surface-hydroxylated m-HfO2(-111) (2.3 OH_t and 2.3 OH_br per nm²), surface Hf atom (bonded to 6 O, and to F of the adsorbate; 1.9 Å below the adsorbate-free surface's top heavy atom; one of 2 alike) beside intact adsorbed octafluorocyclobutane, coverage 0.76 per nm² by HSE06 ΔSCF on r2SCAN+rVV10 geometries (remark: its lab check passed, but had no case like this; its calibration, in a metal, may not carry over; less sure for a transition metal in a compound) → Hf 4f7/2 BE (vs. E_vac of the adsorbate-free surface, one-point calibration to experiment) 21.53 eV
cubic perovskite strontium titanate, Ni interstitial by r2SCAN with HSE06 band edges (remark: a lower state may be missing; such peaks were too low in GaN) → emission maximum assuming radiative electron capture by a center of charge +3 1.64 eV
amorphous oxide with a metal composition of In:Ga:Zn = 1:1:2, O atom (bonded to 1 In, 1 Ga and 2 Zn at 1.82 to 2.54 Å), defect-free, quenched sample 6 by HSE06 on r2SCAN geometries (remark: such values missed their lab check; a learned potential made the glass; the sign means little, as η is near 1) → ¹⁷O quadrupole coupling C_Q (eQV_zz/h) -3.04 MHz
Al0.83Sc0.17N, layered hexagonal, buckling suppressed by constraint, In dopant on 8.33% of cation sites, stress-free, one quasi-random Al36Sc8In4N48 cell by PBEsol (remark: not checked against measurements) → a lattice parameter 3.402 angstrom, unit-cell edge c 4.288 angstrom
W_Pd in the outermost atomic layer of Pd(111) by rev-vdW-DF2 → height h of W above the top atoms of the bare surface -0.28 angstrom, shift of W from its lattice site 0.28 angstrom, nearest-neighbor W–Pd distance 2.53 angstrom, Bader charge of the tungsten atom 1.11 e, max. host atom displacement 0.10 angstrom
HfF4(100) with one added HfF4 unit, ligand transfer F* + HCl → Cl* + HF, which hands Cl to the added Hf atom (originally bonded to 6 F), 1.52 nm² cell by HSE06-D3(BJ)//r2SCAN+rVV10 (remark: not checked against measurements) → adsorption energy before reaction (negative if bound) -0.58 eV, reaction energy at infinite separation of both reactants and products 0.17 eV, reaction energy to the adsorbed products, referenced to the separated reactants, excluding desorption -0.29 eV, energy to desorb the gaseous product 0.46 eV
argutite (germanium dioxide), Ge vacancy, charge -2, spin 1, about Ci symmetry, nucleus: Ge with 6 O at 1.85 to 1.90 Å, 1.9 Å from the atom with the most spin, mean of 2 alike by r2SCAN on HSE06 geometries (remark: the isotropic part lacks core polarization) → a_iso(⁷³Ge) 5.74 MHz, b(⁷³Ge) (hyperfine tensor with A∥ = a + 2b) -0.13 MHz
Ga dangling bond (two As and one O neighbours) near the interface of Al2O3 on Ga-terminated GaAs(001), 0.8 Å into the GaAs from interface 1, the upper cation-terminated (001) face of GaAs against Al2O3, total charge 0, reaction: Ga-H → bare Ga + H in a nearby bond by HSE06 + transition-state theory with a kT/h prefactor (remark: one path at one site in one model; the bonds that change differ from those named; a higher saddle may be missing; more than one step, with one saddle converged; not checked against measurements) → log10 of the ZPE-corrected forward rate constant in s⁻¹ at 125 °C -13.8, log10 of the ZPE-corrected forward rate constant in s⁻¹ at 400 °C -2.7, base-10 logarithm of the reverse rate constant (s⁻¹) including zero-point energy at 125 °C 4.8, base-10 logarithm of the reverse rate constant (s⁻¹) including zero-point energy at 400 °C 8.3
beta-Ga2O3 in C2/m, Ca on Ga's site next to interstitial H, charge 0, at a 6-fold site of Ga, C1 symmetry, local vibrational mode: the highest of 3, mainly a stretch of O-H by HSE06 at r2SCAN's lattice (remark: rough, as the stretch pulls hard on its neighbours) → vibrational wavenumber in the harmonic approximation using a cell with 80 sites and a single k point 3063 cm^-1
underdense amorphous InGaZnO4 of density 4.75 g/cm³, In atom (neighbours O at 2.10, 2.13, 2.23 and 2.33 Å; nearest metal Ga at 2.91 Å; 1.97 Å from the defect) with the most spin in its sphere at an O vacancy (charge +1; the missing O was bonded to 2 In and 1 Ga; nearest metals Ga at 1.9 Å, In at 2.0 Å, In at 2.5 Å, Ga at 3.3 Å and In at 3.7 Å) by r²SCAN (remark: a learned potential made the glass; this form is never the stable one in HSE06) → local s spin magnetization inside the PAW sphere 0.080 electrons, α minus β p-electron population in the atom's PAW sphere 0.059 electrons, on-site d spin population (PAW sphere) 0.012 electrons
an isolated pair of neutral F and K atoms, lowest electronic state found, spin-unrestricted by scalar-relativistic r2SCAN → ⟨S²⟩(R = 0.4 Å) 1.00, ⟨S²⟩(R = 0.45 Å) 2.00, ⟨S²⟩(R = 0.5 Å) 2.00, ⟨S²⟩(R = 0.6 Å) 0.20, ⟨S²⟩(R = 0.7 Å) 0.07, ⟨S²⟩(R = 0.8 Å) 0.00
bare amorphous Al2O3, reaction Al* + SiCl4(g) → [1 Si in Al's place, with 1 Cl adsorbed]* + AlCl3(g) at a top Al atom (originally bonded to 3 O), 1.11 nm² cell by r2SCAN+rVV10 (remark: not checked against measurements; one patch of a glass that a learned potential made) → ΔE_conv -1.37 eV
W (110), bare, reaction SiMe(NMe2)3 → SiMe(NMe2)2* + NMe2* (SiMe(NMe2)3 = tris(dimethylamino)(methyl)silane), 1.13 nm² cell, gas at 10 Pa by transition-state theory on r2SCAN+rVV10 (remark: this method missed its lab check on sticking probabilities) → log10 of the frequency factor for reaction of the adsorbed molecule in s⁻¹ at 250 °C 12.4, log10 of the surface reaction rate constant relative to the adsorbed state, k in s⁻¹, T = 250 °C 12.5, base-10 logarithm of the reverse rate coefficient in s⁻¹ at 250 °C -5.9, log10 of the reaction probability at 250 °C 0.0
short-circuited metal-insulator-metal stack (metal: Cr(110), insulator: wurtzite AlN(0001)), 8 cation planes thick, bcc Cr strained to fit the film, abrupt single-domain model, at the interface that the polarization points away from by r2SCAN+rVV10 (remark: not checked against measurements) → areal density of contacts between nitrogen in the film and chromium in the electrode 24.0 per nm², shortest N(film)–Cr(electrode) distance 1.97 angstrom, avg. contact length, film N to electrode Cr 2.21 angstrom, areal density of contacts between aluminum in the film and chromium in the electrode 26.0 per nm², shortest Al(film)–Cr(electrode) distance 2.67 angstrom, avg. contact length, film Al to electrode Cr 2.81 angstrom
interstitial O in amorphous In-Ga-Zn-O with an In:Ga:Zn atomic ratio of 5:1:3, mean over sites, Fermi level at the conduction band minimum, against ½O2 by HSE06 (remark: a learned potential made the glass; not checked against measurements, and a related check on crystals missed) → defect formation energy, q = 0 0.88 eV, defect formation energy, q = -2 -0.53 eV
Zr5NiSb3 (zirconium nickel antimonide) in P6_3/mcm, r2SCAN structure by LAK → mean Fermi velocity v_F 3.63 ×10⁵ m/s
diamond cubic Si in Fd-3m, interstitial C, charge -1, spin 1/2, about Cs symmetry, nucleus: Si with 4 Si at 2.32 to 2.36 Å, 3.68 Å from the atom with the most spin, mean of 2 alike by DD-PBE0 on HSE06 geometries → site spin magnetisation (Voronoi-cell integration) 0.026 electrons
3-layer stack of InSe in AbbA CaaC AccA stacking, sites lettered from the bottom, anions in capitals by r2SCAN+rVV10 → interlayer distance between the facing atomic planes of layers 1 and 2 from the bottom 3.119 angstrom, interlayer distance between the facing atomic planes of layers 2 and 3 from the bottom 3.164 angstrom
amorphous In-Ga-O with In:Ga = 2:1, In atom (bonded to 6 O; 3.98 Å from the defect) at an O vacancy holding one H (charge +1; as H on metal; the missing O was bonded to 3 In and 1 Ga; nearest metals In at 2.1 Å, Ga at 2.1 Å, In at 2.4 Å, In at 2.6 Å and In at 3.3 Å) by r²SCAN (remark: such values missed their lab check, which had only other elements; a learned potential made the glass) → ¹¹⁵In quadrupole coupling C_Q (eQV_zz/h) -79 MHz, quadrupolar asymmetry 0.89
N_O in amorphous In-Ga-Zn-O (In:Ga:Zn = 3:2:1), at an O site originally bonded to Ga at 1.89 Å, Zn at 1.94 Å, In at 2.18 Å, In at 2.49 Å by DD-PBE0 (remark: a learned potential made the glass; not checked against measurements, and a related check on crystals missed; one site in one model) → incorporation energy of ½N2 into the O vacancy (initial charge 0, final charge -1, Fermi energy at the CBM, negative if exothermic) -0.43 eV, incorporation energy of ½N2 into the O vacancy (initial charge +2, final charge -1, Fermi energy at the CBM, negative if exothermic) -1.20 eV
Pca2_1 Hf0.5Zr0.5O2:(Gd,Ge) with 6.25% Gd and 3.12% Ge on the cation sublattice and 1.56% charge-compensating V_O on the O sublattice, stress-free, one quasi-random Zr15Hf14Gd2GeO63 cell, uniform polarization reversal through the tetragonal structure by PBEsol (remark: not checked against measurements) → ferroelectric switching barrier 37.5 meV per formula unit, energy offset of the reversed-polarization state from the starting state, without dopant migration 20.7 meV per formula unit, ½ΔP on switching, c-axis component 46.2 μC/cm²
adsorption system SiHOC(CF3)(CHC(CF3)(O)) on iridium (211) by RPBE//rev-vdW-DF2 (remark: the same calculation in rev-vdW-DF2 missed its lab check) → ΔE_f (references: H2O(g), CH4(g), SiH4(g), HF(g), H2(g)) 9.24 eV
aqueous [Ni(C3H6NO3)(H2O)4]⁺, octahedral, triplet, ligand bound by 1 amine N and 1 carboxyl O, protonated at alcohol O; ligand, in any protonation state: L-serinate by B3LYP-D4/C-PCM with no outer waters → bond distance between the nickel centre and the carboxyl O donor atom 2.033 angstrom, length of the bond between Ni and the amine N of the ligand 2.074 angstrom, length of the shortest Ni–OH₂ bond 2.103 angstrom, maximum Ni–O(water) bond length 2.128 angstrom
gas-phase reaction BH2OCH(CH2N(CH3)2)(CH3) → BH2OCH(CH2NCH3)(CH3) + CH3 by ωB97M(2)//PBE0-D3(BJ) (remark: not checked against measurements) → molar enthalpy of reaction at 298 K 314.2 kJ mol⁻¹